Q: What does transition-state theory on optB88-vdW//r²SCAN+rVV10 give for the reaction [C6H13BO2]* + Ru(tmm)(CO)3 → [C6H13BO2]Ru(tmm)(CO)2* + CO (Ru(tmm)(CO)3 = tricarbonyl(trimethylenemethane)ruthenium) at a full inhibitor layer of pinacolborane (bound by HBpin → HBpin*; 2.2 per nm²), less one molecule per cell, on bare TiN(100) (1.78 nm² cell, gas at 10 Pa) (remark: not checked against measurements; from a constrained structure, not a true saddle; its electronic state is in doubt; with estimated vibrations)?
A: The log10 of the first-order rate constant for reaction of the adsorbed species, in s⁻¹, at 250 °C is -13.5.